DFT results

Q: What does DFT-HSE06 give for NbTaSrBa3O9 (#156) (remark: doubtful: it includes the strain energy of another functional's geometry)?
A: The Ba3SrTa2O9–Ba3SrNb2O9 mixing energy (P-3m1 endmembers as reference) is 0.013 meV/atom.